gaseous Hf(NH2)3, name: triamidohafnium | binary-encounter-Bethe (BEB) theory on Hartree-Fock orbitals with an ωB97M-V threshold (remark: not checked against measurements; Hartree-Fock's electronic state may differ from DFT's) | 50 eV total electron ionisation (EI) cross-section: 12.3 Å² | 70 eV total electron ionisation (EI) cross-section: 12.8 Å² | 100 eV total electron ionisation (EI) cross-section: 12.4 Å² | 200 eV total electron ionisation (EI) cross-section: 9.86 Å² | 500 eV total electron ionisation (EI) cross-section: 5.81 Å² | 1000 eV total electron ionisation (EI) cross-section: 3.52 Å²
gaseous TaCl(OMe), name: chloro(methoxo)tantalum | binary-encounter-Bethe (BEB) theory on Hartree-Fock orbitals with an ωB97M-V threshold (remark: not checked against measurements; Hartree-Fock's electronic state may differ from DFT's; a ground state's spin is unsure; spin-contaminated) | 50 eV total electron ionisation (EI) cross-section: 11.9 Å² | 70 eV total electron ionisation (EI) cross-section: 12.4 Å² | 100 eV total electron ionisation (EI) cross-section: 12.0 Å² | 200 eV total electron ionisation (EI) cross-section: 9.52 Å² | 500 eV total electron ionisation (EI) cross-section: 5.59 Å² | 1000 eV total electron ionisation (EI) cross-section: 3.39 Å²
gaseous InMe(nPr), name: methyl(propyl)indium | binary-encounter-Bethe (BEB) theory on Hartree-Fock orbitals with an ωB97M-V threshold (remark: not checked against measurements) | 50 eV total electron ionisation (EI) cross-section: 15.0 Å² | 70 eV total electron ionisation (EI) cross-section: 15.8 Å² | 100 eV total electron ionisation (EI) cross-section: 15.3 Å² | 200 eV total electron ionisation (EI) cross-section: 12.1 Å² | 500 eV total electron ionisation (EI) cross-section: 7.20 Å² | 1000 eV total electron ionisation (EI) cross-section: 4.40 Å²
gaseous Ni(dmap), name: (1-dimethylamino-2-propoxo)nickel | binary-encounter-Bethe (BEB) theory on Hartree-Fock orbitals with an ωB97M-V threshold (remark: not checked against measurements; Hartree-Fock's electronic state may differ from DFT's) | 50 eV total electron ionisation (EI) cross-section: 16.7 Å² | 70 eV total electron ionisation (EI) cross-section: 18.1 Å² | 100 eV total electron ionisation (EI) cross-section: 18.2 Å² | 200 eV total electron ionisation (EI) cross-section: 15.2 Å² | 500 eV total electron ionisation (EI) cross-section: 9.44 Å² | 1000 eV total electron ionisation (EI) cross-section: 5.88 Å²
gaseous Sn(NH2)3, name: triamidotin | binary-encounter-Bethe (BEB) theory on Hartree-Fock orbitals with an ωB97M-V threshold (remark: not checked against measurements) | 50 eV total electron ionisation (EI) cross-section: 11.0 Å² | 70 eV total electron ionisation (EI) cross-section: 11.6 Å² | 100 eV total electron ionisation (EI) cross-section: 11.2 Å² | 200 eV total electron ionisation (EI) cross-section: 8.84 Å² | 500 eV total electron ionisation (EI) cross-section: 5.15 Å² | 1000 eV total electron ionisation (EI) cross-section: 3.11 Å²
gaseous Ta(O)Me2, name: dimethyloxotantalum | binary-encounter-Bethe (BEB) theory on Hartree-Fock orbitals with an ωB97M-V threshold (remark: not checked against measurements; Hartree-Fock's electronic state may differ from DFT's) | 50 eV total electron ionisation (EI) cross-section: 11.1 Å² | 70 eV total electron ionisation (EI) cross-section: 11.8 Å² | 100 eV total electron ionisation (EI) cross-section: 11.6 Å² | 200 eV total electron ionisation (EI) cross-section: 9.29 Å² | 500 eV total electron ionisation (EI) cross-section: 5.51 Å² | 1000 eV total electron ionisation (EI) cross-section: 3.35 Å²
gaseous Zn(nBu), name: butylzinc | binary-encounter-Bethe (BEB) theory on Hartree-Fock orbitals with an ωB97M-V threshold (remark: not checked against measurements) | 50 eV total electron ionisation (EI) cross-section: 13.4 Å² | 70 eV total electron ionisation (EI) cross-section: 14.1 Å² | 100 eV total electron ionisation (EI) cross-section: 13.6 Å² | 200 eV total electron ionisation (EI) cross-section: 11.0 Å² | 500 eV total electron ionisation (EI) cross-section: 6.67 Å² | 1000 eV total electron ionisation (EI) cross-section: 4.15 Å²
gaseous TiCl(OH), name: chloro(hydroxo)titanium | binary-encounter-Bethe (BEB) theory on Hartree-Fock orbitals with an ωB97M-V threshold (remark: not checked against measurements; Hartree-Fock's electronic state may differ from DFT's) | 50 eV total electron ionisation (EI) cross-section: 8.12 Å² | 70 eV total electron ionisation (EI) cross-section: 8.61 Å² | 100 eV total electron ionisation (EI) cross-section: 8.46 Å² | 200 eV total electron ionisation (EI) cross-section: 6.87 Å² | 500 eV total electron ionisation (EI) cross-section: 4.13 Å² | 1000 eV total electron ionisation (EI) cross-section: 2.53 Å²
gaseous MoH(CO), name: carbonylhydridomolybdenum | binary-encounter-Bethe (BEB) theory on Hartree-Fock orbitals with an ωB97M-V threshold (remark: not checked against measurements; Hartree-Fock's electronic state may differ from DFT's) | 50 eV total electron ionisation (EI) cross-section: 8.26 Å² | 70 eV total electron ionisation (EI) cross-section: 8.59 Å² | 100 eV total electron ionisation (EI) cross-section: 8.34 Å² | 200 eV total electron ionisation (EI) cross-section: 6.69 Å² | 500 eV total electron ionisation (EI) cross-section: 3.99 Å² | 1000 eV total electron ionisation (EI) cross-section: 2.44 Å²
gaseous SiCl2(NiPr2), name: dichloro(diisopropylamido)silicon | binary-encounter-Bethe (BEB) theory on Hartree-Fock orbitals with an ωB97M-V threshold (remark: not checked against measurements) | 50 eV total electron ionisation (EI) cross-section: 24.5 Å² | 70 eV total electron ionisation (EI) cross-section: 26.1 Å² | 100 eV total electron ionisation (EI) cross-section: 25.4 Å² | 200 eV total electron ionisation (EI) cross-section: 20.0 Å² | 500 eV total electron ionisation (EI) cross-section: 11.7 Å² | 1000 eV total electron ionisation (EI) cross-section: 7.03 Å²
gaseous V(OH), name: hydroxovanadium | binary-encounter-Bethe (BEB) theory on Hartree-Fock orbitals with an ωB97M-V threshold (remark: not checked against measurements; Hartree-Fock's electronic state may differ from DFT's) | 50 eV total electron ionisation (EI) cross-section: 5.69 Å² | 70 eV total electron ionisation (EI) cross-section: 5.91 Å² | 100 eV total electron ionisation (EI) cross-section: 5.78 Å² | 200 eV total electron ionisation (EI) cross-section: 4.78 Å² | 500 eV total electron ionisation (EI) cross-section: 2.96 Å² | 1000 eV total electron ionisation (EI) cross-section: 1.84 Å²
gaseous RhCp(PF3), name: (cyclopentadienyl)(trifluorophosphine)rhodium | binary-encounter-Bethe (BEB) theory on Hartree-Fock orbitals with an ωB97M-V threshold (remark: not checked against measurements; Hartree-Fock's electronic state may differ from DFT's; a ground state's spin is unsure) | 50 eV total electron ionisation (EI) cross-section: 18.9 Å² | 70 eV total electron ionisation (EI) cross-section: 20.6 Å² | 100 eV total electron ionisation (EI) cross-section: 20.7 Å² | 200 eV total electron ionisation (EI) cross-section: 17.4 Å² | 500 eV total electron ionisation (EI) cross-section: 10.7 Å² | 1000 eV total electron ionisation (EI) cross-section: 6.62 Å²
gaseous Ru(CO)2(PMe3), name: dicarbonyl(trimethylphosphine)ruthenium | binary-encounter-Bethe (BEB) theory on Hartree-Fock orbitals with an ωB97M-V threshold (remark: not checked against measurements; Hartree-Fock's electronic state may differ from DFT's) | 50 eV total electron ionisation (EI) cross-section: 22.2 Å² | 70 eV total electron ionisation (EI) cross-section: 23.7 Å² | 100 eV total electron ionisation (EI) cross-section: 23.3 Å² | 200 eV total electron ionisation (EI) cross-section: 18.9 Å² | 500 eV total electron ionisation (EI) cross-section: 11.3 Å² | 1000 eV total electron ionisation (EI) cross-section: 6.88 Å²
gaseous Ir(iPr-amd)(CO), name: carbonyl(N,N'-diisopropylacetamidinato)iridium | binary-encounter-Bethe (BEB) theory on Hartree-Fock orbitals with an ωB97M-V threshold (remark: not checked against measurements; Hartree-Fock's electronic state may differ from DFT's) | 50 eV total electron ionisation (EI) cross-section: 30.9 Å² | 70 eV total electron ionisation (EI) cross-section: 33.1 Å² | 100 eV total electron ionisation (EI) cross-section: 32.6 Å² | 200 eV total electron ionisation (EI) cross-section: 26.3 Å² | 500 eV total electron ionisation (EI) cross-section: 15.6 Å² | 1000 eV total electron ionisation (EI) cross-section: 9.52 Å²
gaseous TiMe2, name: dimethyltitanium | binary-encounter-Bethe (BEB) theory on Hartree-Fock orbitals with an ωB97M-V threshold (remark: not checked against measurements; Hartree-Fock's electronic state may differ from DFT's) | 50 eV total electron ionisation (EI) cross-section: 10.5 Å² | 70 eV total electron ionisation (EI) cross-section: 10.8 Å² | 100 eV total electron ionisation (EI) cross-section: 10.4 Å² | 200 eV total electron ionisation (EI) cross-section: 8.16 Å² | 500 eV total electron ionisation (EI) cross-section: 4.77 Å² | 1000 eV total electron ionisation (EI) cross-section: 2.89 Å²
gaseous Mo(PhEt)(CO)2, name: dicarbonyl(ethylbenzene)molybdenum | binary-encounter-Bethe (BEB) theory on Hartree-Fock orbitals with an ωB97M-V threshold (remark: not checked against measurements; Hartree-Fock's electronic state may differ from DFT's) | 50 eV total electron ionisation (EI) cross-section: 26.9 Å² | 70 eV total electron ionisation (EI) cross-section: 28.7 Å² | 100 eV total electron ionisation (EI) cross-section: 28.2 Å² | 200 eV total electron ionisation (EI) cross-section: 22.7 Å² | 500 eV total electron ionisation (EI) cross-section: 13.5 Å² | 1000 eV total electron ionisation (EI) cross-section: 8.24 Å²
gaseous Sn(iPr), name: isopropyltin | binary-encounter-Bethe (BEB) theory on Hartree-Fock orbitals with an ωB97M-V threshold (remark: not checked against measurements) | 50 eV total electron ionisation (EI) cross-section: 13.0 Å² | 70 eV total electron ionisation (EI) cross-section: 13.1 Å² | 100 eV total electron ionisation (EI) cross-section: 12.3 Å² | 200 eV total electron ionisation (EI) cross-section: 9.21 Å² | 500 eV total electron ionisation (EI) cross-section: 5.19 Å² | 1000 eV total electron ionisation (EI) cross-section: 3.09 Å²
gaseous Ge(SiH3)3, name: tris(silyl)germanium | binary-encounter-Bethe (BEB) theory on Hartree-Fock orbitals with an ωB97M-V threshold (remark: not checked against measurements) | 50 eV total electron ionisation (EI) cross-section: 17.0 Å² | 70 eV total electron ionisation (EI) cross-section: 16.8 Å² | 100 eV total electron ionisation (EI) cross-section: 15.4 Å² | 200 eV total electron ionisation (EI) cross-section: 11.2 Å² | 500 eV total electron ionisation (EI) cross-section: 6.13 Å² | 1000 eV total electron ionisation (EI) cross-section: 3.61 Å²
gaseous Ir(MeCp), name: (methylcyclopentadienyl)iridium | binary-encounter-Bethe (BEB) theory on Hartree-Fock orbitals with an ωB97M-V threshold (remark: not checked against measurements; Hartree-Fock's electronic state may differ from DFT's) | 50 eV total electron ionisation (EI) cross-section: 19.2 Å² | 70 eV total electron ionisation (EI) cross-section: 20.1 Å² | 100 eV total electron ionisation (EI) cross-section: 19.5 Å² | 200 eV total electron ionisation (EI) cross-section: 15.4 Å² | 500 eV total electron ionisation (EI) cross-section: 9.05 Å² | 1000 eV total electron ionisation (EI) cross-section: 5.49 Å²
gaseous V(NEtMe)4, name: tetrakis(ethylmethylamido)vanadium | binary-encounter-Bethe (BEB) theory on Hartree-Fock orbitals with an ωB97M-V threshold (remark: not checked against measurements; Hartree-Fock's electronic state may differ from DFT's) | 50 eV total electron ionisation (EI) cross-section: 41.5 Å² | 70 eV total electron ionisation (EI) cross-section: 44.5 Å² | 100 eV total electron ionisation (EI) cross-section: 43.7 Å² | 200 eV total electron ionisation (EI) cross-section: 35.1 Å² | 500 eV total electron ionisation (EI) cross-section: 20.7 Å² | 1000 eV total electron ionisation (EI) cross-section: 12.6 Å²
gaseous Ge(dmamp), name: (1-dimethylamino-2-methyl-2-propoxo)germanium | binary-encounter-Bethe (BEB) theory on Hartree-Fock orbitals with an ωB97M-V threshold (remark: not checked against measurements) | 50 eV total electron ionisation (EI) cross-section: 21.5 Å² | 70 eV total electron ionisation (EI) cross-section: 22.7 Å² | 100 eV total electron ionisation (EI) cross-section: 22.0 Å² | 200 eV total electron ionisation (EI) cross-section: 17.4 Å² | 500 eV total electron ionisation (EI) cross-section: 10.2 Å² | 1000 eV total electron ionisation (EI) cross-section: 6.18 Å²
gaseous Ge(allyl)2, name: bis(allyl)germanium | binary-encounter-Bethe (BEB) theory on Hartree-Fock orbitals with an ωB97M-V threshold (remark: not checked against measurements) | 50 eV total electron ionisation (EI) cross-section: 18.0 Å² | 70 eV total electron ionisation (EI) cross-section: 18.7 Å² | 100 eV total electron ionisation (EI) cross-section: 17.8 Å² | 200 eV total electron ionisation (EI) cross-section: 13.7 Å² | 500 eV total electron ionisation (EI) cross-section: 7.89 Å² | 1000 eV total electron ionisation (EI) cross-section: 4.74 Å²
gaseous YMe, name: methylyttrium | binary-encounter-Bethe (BEB) theory on Hartree-Fock orbitals with an ωB97M-V threshold (remark: not checked against measurements; Hartree-Fock's electronic state may differ from DFT's) | 50 eV total electron ionisation (EI) cross-section: 9.80 Å² | 70 eV total electron ionisation (EI) cross-section: 9.46 Å² | 100 eV total electron ionisation (EI) cross-section: 8.62 Å² | 200 eV total electron ionisation (EI) cross-section: 6.32 Å² | 500 eV total electron ionisation (EI) cross-section: 3.53 Å² | 1000 eV total electron ionisation (EI) cross-section: 2.10 Å²
gaseous PbMe2, name: dimethyllead | binary-encounter-Bethe (BEB) theory on Hartree-Fock orbitals with an ωB97M-V threshold (remark: not checked against measurements; too low, as an outer core shell is left out) | 50 eV total electron ionisation (EI) cross-section: 10.8 Å² | 70 eV total electron ionisation (EI) cross-section: 10.9 Å² | 100 eV total electron ionisation (EI) cross-section: 10.1 Å² | 200 eV total electron ionisation (EI) cross-section: 7.58 Å² | 500 eV total electron ionisation (EI) cross-section: 4.24 Å² | 1000 eV total electron ionisation (EI) cross-section: 2.52 Å²